DFT results

According to PET-MAD-S 1.6 (machine-learned potential), BiInAg9Au [Amm2, #38] (remark: doubtful: the cell and its end members may not have kept one structure) has an energy of mixing from AuAg9In2 and AuAg9Bi2 in the Cmmm structure of 2.350 meV/atom.